Calculated properties

Within mBEEF, Y4PtGa3 (Imm2) (at 0.5 GPa) is found to have a density of electronic states g(E) within roughly 0.2 eV on either side of the Fermi level of 0.644 states/eV per atom.
Within hybrid DFT (HSE06), In3GaAl2Sb5P (Cm) (lattice parameters set to In3GaAl2As5P values) is found to have a calculated bandgap energy of 1.3 eV.